DFT results

[GW (G0W0@r²SCAN)] Sr2AgO2I in #166, using the Sr2AgO2Br cell parameters: calculated VBM–CBM gap = 4.14 eV
[DFT-r2SCAN] PdCdF6 in #148 (remark: doubtful: two programs disagree under PBEsol): lattice thermal conductivity (κxx + κyy + κzz)/3 at 300 K = 2.941 W/m·K, basal-plane (⊥ c) lattice thermal conductivity at T = 300 K = 2.547 W/m·K, c-axis lattice thermal conductivity at 300 K = 3.729 W/m·K, κl,avg (300 K, no isotope scattering) = 2.948 W/m·K